| compound | case | theory | remark | result |
|---|---|---|---|---|
| amorphous multicomponent oxide with In, Ga and Zn cations in a mole ratio of 2:1:3 | O atom (bonded to 2 In and 1 Zn; to 3 In and 1 Zn without the defect; 1.62 Å from the defect) at interstitial H (charge -1; as a hydroxyl; nearest metals Zn at 2.6 Å, Zn at 2.6 Å, In at 2.6 Å, In at 2.8 Å and In at 2.8 Å) | HSE06 on r²SCAN geometries | such values missed their lab check; a learned potential made the glass; it may ionize in a larger cell; metals trap two of the electrons, and in HSE06 such forms are almost never as stable as charge +1; includes a lasting rearrangement of the glass | NQCC C_Q for ¹⁷O 3.72 MHz |
| O₃(ads) on CH₂CHCH₂-precovered Ru(0001) with a CH₂CHCH₂ areal density of 2.9 × 10^14 cm⁻² | 1.02 nm² cell | optB88-vdW//rev-vdW-DF2 | the same calculation in rev-vdW-DF2 missed its lab check on clean surfaces; a stray imaginary mode, so a lower structure may lie near; an adsorbed state may be short-lived; it may split as it lands | adsorption energy, with more negative values meaning stronger binding -3.78 eV |